{"compound": "PbSiO4", "space_group": "I41/amd", "method": "G₀W₀@r²SCAN", "calculated G₀W₀ gap [eV]": 2.27}
{"compound": "Pb3TiO6", "space_group": "R3, no. 146", "method": "G₀W₀@r²SCAN", "calculated G₀W₀ gap [eV]": 2.75}
{"compound": "tetragonal PbTiO3", "space_group": "P4mm", "method": "G₀W₀@r²SCAN", "calculated G₀W₀ gap [eV]": 3.35}
{"compound": "LiInGeO4", "space_group": "P4122, no. 91", "method": "G₀W₀@r²SCAN", "calculated G₀W₀ gap [eV]": 4.82}
{"compound": "orthorhombic BiVO4", "method": "G₀W₀@r²SCAN", "calculated G₀W₀ gap [eV]": 3.94}
{"compound": "spinel ZnAl2Se4", "system": "atoms: as cut", "method": "G₀W₀@r²SCAN", "calculated G₀W₀ gap [eV]": 3.04, "measured": "ZnAl2Se4 (phase not stated): band gap 3.68 eV (single crystal, 10 K, direct, A exciton series limit, E||c, excitonic reflection spectra)"}